Computed values

orthorhombic nickel monosilicide (Pnma, No. 62), diffusion of silicon-site arsenic via silicon vacancies, path: the lowest for long-range travel along one line by RPBE (remark: not checked against measurements) → ΔP_min, lowest principal value of the transition-state elastic dipole tensor less the orientational average of the ground-state one (P > 0 for expansion) 2.0 eV, ΔP_2 (ΔP_1 ≤ ΔP_2 ≤ ΔP_3), principal values of the saddle-point elastic dipole minus the orientation-averaged ground-state dipole, positive = expansive 4.9 eV, largest principal value of the saddle-point elastic dipole tensor relative to the orientationally averaged ground-state dipole tensor (positive for lattice expansion) 8.4 eV
MgO (magnesium monoxide), carbon diffusing interstitially, path: the lowest for long-range travel, charge 0 by DFT-HSE06 (remark: the supercell may bias an open shell's anisotropy; not checked against measurements) → ΔP_min, lowest principal value of the transition-state elastic dipole tensor less the orientational average of the ground-state one (P > 0 for expansion) -9.0 eV, ΔP_2 (ΔP_1 ≤ ΔP_2 ≤ ΔP_3), principal values of the saddle-point elastic dipole minus the orientation-averaged ground-state dipole, positive = expansive 1.0 eV, largest principal value of the saddle-point elastic dipole tensor relative to the orientationally averaged ground-state dipole tensor (positive for lattice expansion) 10.0 eV
GaN (gallium mononitride), diffusion of gallium-site zinc via gallium vacancies, path: the lowest for long-range travel within one plane, charge -4 by DFT-HSE06 (remark: the pair may not be bound; a rival form or path lies close; not checked against measurements) → ΔP_min, lowest principal value of the transition-state elastic dipole tensor less the orientational average of the ground-state one (P > 0 for expansion) -12.1 eV, ΔP_2 (ΔP_1 ≤ ΔP_2 ≤ ΔP_3), principal values of the saddle-point elastic dipole minus the orientation-averaged ground-state dipole, positive = expansive -2.9 eV, largest principal value of the saddle-point elastic dipole tensor relative to the orientationally averaged ground-state dipole tensor (positive for lattice expansion) 5.4 eV
α-Al2O3 (R-3c), Sc migration by the vacancy mechanism, path: the lowest for long-range travel, on Al's site, paired with a vacancy of Al, charge -3 by DFT-HSE06 (remark: a rival form or path lies close; not checked against measurements) → ΔP_min, lowest principal value of the transition-state elastic dipole tensor less the orientational average of the ground-state one (P > 0 for expansion) -0.4 eV, ΔP_2 (ΔP_1 ≤ ΔP_2 ≤ ΔP_3), principal values of the saddle-point elastic dipole minus the orientation-averaged ground-state dipole, positive = expansive 9.3 eV, largest principal value of the saddle-point elastic dipole tensor relative to the orientationally averaged ground-state dipole tensor (positive for lattice expansion) 14.5 eV
β-trisilicon tetranitride, calcium diffusing interstitially, path: the lowest for long-range travel along one line, charge +2 by DFT-PBEsol (remark: not checked against measurements) → ΔP_min, lowest principal value of the transition-state elastic dipole tensor less the orientational average of the ground-state one (P > 0 for expansion) -0.2 eV, ΔP_2 (ΔP_1 ≤ ΔP_2 ≤ ΔP_3), principal values of the saddle-point elastic dipole minus the orientation-averaged ground-state dipole, positive = expansive 1.2 eV, largest principal value of the saddle-point elastic dipole tensor relative to the orientationally averaged ground-state dipole tensor (positive for lattice expansion) 1.2 eV
3C-carborundum (F-43m, No. 216), argon diffusing interstitially, path: the lowest for long-range travel, charge 0 by DFT-PBEsol (remark: not checked against measurements) → ΔP_min, lowest principal value of the transition-state elastic dipole tensor less the orientational average of the ground-state one (P > 0 for expansion) -11.5 eV, ΔP_2 (ΔP_1 ≤ ΔP_2 ≤ ΔP_3), principal values of the saddle-point elastic dipole minus the orientation-averaged ground-state dipole, positive = expansive 4.1 eV, largest principal value of the saddle-point elastic dipole tensor relative to the orientationally averaged ground-state dipole tensor (positive for lattice expansion) 21.2 eV
diamond-cubic Ge (Fd-3m), V migration by the interstitial mechanism, path: the lowest for long-range travel, charge +1 by DFT-HSE06 (remark: a doubtful electronic state; the same calculation in r2SCAN missed its lab check) → ΔP_min, lowest principal value of the transition-state elastic dipole tensor less the orientational average of the ground-state one (P > 0 for expansion) 2.1 eV, ΔP_2 (ΔP_1 ≤ ΔP_2 ≤ ΔP_3), principal values of the saddle-point elastic dipole minus the orientation-averaged ground-state dipole, positive = expansive 3.6 eV, largest principal value of the saddle-point elastic dipole tensor relative to the orientationally averaged ground-state dipole tensor (positive for lattice expansion) 5.3 eV
Pt (platinum), diffusion of platinum-site copper via platinum vacancies, path: the lowest for long-range travel by RPBE (remark: a rival form or path lies close; the same calculation in PBEsol missed its lab check) → ΔP_min, lowest principal value of the transition-state elastic dipole tensor less the orientational average of the ground-state one (P > 0 for expansion) 0.2 eV, ΔP_2 (ΔP_1 ≤ ΔP_2 ≤ ΔP_3), principal values of the saddle-point elastic dipole minus the orientation-averaged ground-state dipole, positive = expansive 1.8 eV, largest principal value of the saddle-point elastic dipole tensor relative to the orientationally averaged ground-state dipole tensor (positive for lattice expansion) 8.2 eV
diamond (carbon), manganese diffusing interstitially, path: the lowest for long-range travel, charge 0 by DFT-PBEsol (remark: a change of spin could lower the barrier; the same calculation in r2SCAN missed its lab check) → ΔP_min, lowest principal value of the transition-state elastic dipole tensor less the orientational average of the ground-state one (P > 0 for expansion) -29.1 eV, ΔP_2 (ΔP_1 ≤ ΔP_2 ≤ ΔP_3), principal values of the saddle-point elastic dipole minus the orientation-averaged ground-state dipole, positive = expansive 20.1 eV, largest principal value of the saddle-point elastic dipole tensor relative to the orientationally averaged ground-state dipole tensor (positive for lattice expansion) 20.1 eV
rutile SnO2 (P42/mnm), Si migration by the vacancy mechanism, path: the lowest for long-range travel along one line, on Sn's site, paired with a vacancy of Sn, charge -4 by DFT-r2SCAN (remark: a rival form or path lies close; not checked against measurements) → ΔP_min, lowest principal value of the transition-state elastic dipole tensor less the orientational average of the ground-state one (P > 0 for expansion) -10.4 eV, ΔP_2 (ΔP_1 ≤ ΔP_2 ≤ ΔP_3), principal values of the saddle-point elastic dipole minus the orientation-averaged ground-state dipole, positive = expansive 4.1 eV, largest principal value of the saddle-point elastic dipole tensor relative to the orientationally averaged ground-state dipole tensor (positive for lattice expansion) 12.3 eV
Rh (elemental rhodium), diffusion of rhodium-site chromium via rhodium vacancies, path: the lowest for long-range travel by DFT-r2SCAN (remark: the same calculation in PBEsol missed its lab check) → ΔP_min, lowest principal value of the transition-state elastic dipole tensor less the orientational average of the ground-state one (P > 0 for expansion) -0.5 eV, ΔP_2 (ΔP_1 ≤ ΔP_2 ≤ ΔP_3), principal values of the saddle-point elastic dipole minus the orientation-averaged ground-state dipole, positive = expansive 0.7 eV, largest principal value of the saddle-point elastic dipole tensor relative to the orientationally averaged ground-state dipole tensor (positive for lattice expansion) 10.6 eV
wurtzite BeO (P63mc), Cl migration by the interstitial mechanism, path: the lowest for long-range travel, charge -1 by DFT-PBEsol (remark: a rival form or path lies close; not checked against measurements) → ΔP_min, lowest principal value of the transition-state elastic dipole tensor less the orientational average of the ground-state one (P > 0 for expansion) -5.4 eV, ΔP_2 (ΔP_1 ≤ ΔP_2 ≤ ΔP_3), principal values of the saddle-point elastic dipole minus the orientation-averaged ground-state dipole, positive = expansive -2.6 eV, largest principal value of the saddle-point elastic dipole tensor relative to the orientationally averaged ground-state dipole tensor (positive for lattice expansion) 12.7 eV